{"compound": "PbCdSn2Se3S", "space_group": "Cm", "method": "DFT (LDA)", "hole effective mass (harmonic mean over directions) [m₀]": 0.163}
{"compound": "Hf2GeSb", "space_group": "P63/mmc", "system": "Ga substituting for Ge, 1 in 8", "method": "DFT-HSE06", "remark": "doubtful", "energy of substitution [eV]": 0.97}
{"compound": "MgSc2Ru4Al intermetallic", "space_group": "P4/mmm", "method": "HSE12s", "D(E) averaged from about 0.4 eV below to about 0.4 eV above E_F [states/eV per atom]": 0.659}
{"compound": "titanium tantalum vanadium carbide (Ti3Ta4VC4)", "space_group": "P3m1", "system": "Hf incorporated on the Ti sublattice (site 1 of 3), 1 in 12", "method": "DFT-r2SCAN", "D(E) averaged from about 0.4 eV below to about 0.4 eV above E_F [states/eV per atom]": 0.572}